DFT results

Formula & Symmetry & Method & Result \\
\hline
monoclinic Sr2EuTeO6 & P21/c & DFT-r2SCAN & magnetisation μ0M 0.55 T; spin polarization at the Fermi level 93 % \\
orthorhombic Fe14GaGe (iron gallium germanide) & Cmmm & DFT-r2SCAN & magnetisation μ0M 2.21 T; spin polarization at the Fermi level -32 % \\
cubic VCoAs (vanadium cobalt arsenide) & F-43m & DFT-r2SCAN & magnetisation μ0M 0.28 T; spin polarization at the Fermi level 100 % \\
trigonal CoS2O6F2 & P-3 & r2SCAN+U+rVV10 & magnetisation μ0M 0.25 T \\
rhombohedral Ni4P3S5 & R3 & DFT-r2SCAN & magnetisation μ0M 0.075 T; spin polarization at the Fermi level -28 % \\
tetragonal Co-Rh-Pt compound CoRhPt & I4mm & DFT-r2SCAN & magnetisation μ0M 1.00 T; spin polarization at the Fermi level -39 % \\
monoclinic GdScBr6 (gadolinium scandium bromide) & C2 & r2SCAN+rVV10 & magnetisation μ0M 0.31 T \\
Zr6Mn2Au & Immm & DFT-r2SCAN & magnetisation μ0M 0.13 T; spin polarization at the Fermi level 10 % \\
NiPtSbO6 & P42nm & r2SCAN+U & magnetisation μ0M 0.36 T; spin polarization at the Fermi level -82 % \\
cubic Ti6SnSb (titanium tin antimonide) & Pm-3 & DFT-r2SCAN & magnetisation μ0M 0.50 T; spin polarization at the Fermi level -45 % \\
cubic Ce-Tl compound Ce3Tl & Pm-3m & DFT-r2SCAN & magnetisation μ0M 0.49 T; spin polarization at the Fermi level 74 % \\
orthorhombic La3MnSe6 (lanthanum manganese selenide) & Cmc21 & r2SCAN+rVV10 & magnetisation μ0M 0.16 T; spin polarization at the Fermi level 100 % \\
monoclinic UHf2Se6 (uranium hafnium selenide) & C2/m & r2SCAN+rVV10 & magnetisation μ0M 0.094 T; spin polarization at the Fermi level 100 % \\
monoclinic K2LiCu2Cl6 (potassium lithium copper chloride) & C2/m & r2SCAN+rVV10 & magnetisation μ0M 0.044 T; spin polarization at the Fermi level -100 % \\
trigonal BiFeSbO6 & P312 & r2SCAN+U & magnetisation μ0M 0.44 T; spin polarization at the Fermi level -33 % \\
monoclinic Co-Ir compound Co2Ir & C2/m & DFT-r2SCAN & magnetisation μ0M 1.53 T; spin polarization at the Fermi level -53 % \\